Calculated properties

Compound, Symmetry, System, Theory, Remark, Result
W2CoPt, I4/mmm, "(100) surface, 7.5 Å film", r²SCAN+rVV10, -, E_vac − EF 4.74 eV
Mg3RuPd2In2Ge, Amm2, -, PET-OMat-S (machine-learned potential), -, shear modulus (VRH average) 30.06 GPa; E_VRH 80.53 GPa; highest Γ-point phonon frequency of the simulation cell 260.6 1/cm; ΔE_mix vs. P-62m Mg3RuPd2Ge3 and P-62m Mg3RuPd2In3 -11.08 meV/atom; νH 0.339; polycrystalline longitudinal sound velocity 4.199 km/s
orthorhombic BaIn(010) surface, Cmcm, 6.2-Å-thick slab, PBEsol, doubtful, electronic density of states near the Fermi level (within about 0.2 eV) 0.589 states/eV per atom
cubic Hf6NZr2(111) surface, Fm-3m, 10.3-Å-thick slab, r2SCAN, -, surface energy σ 1.87 J/m2